crystal & system & method & remark & binding energy relative to the free atom (positive = bound) [eV] \\
\hline
one Pt adatom on F/TiN(111) (θ_F = 1 ML, F on the sites of the next N layer) & surface reaction allowed & RPBE & the same calculation in r2SCAN+rVV10 missed its lab check; it reacts with the surface, and a lower structure may well be missing; an idealized termination & 2.40 \\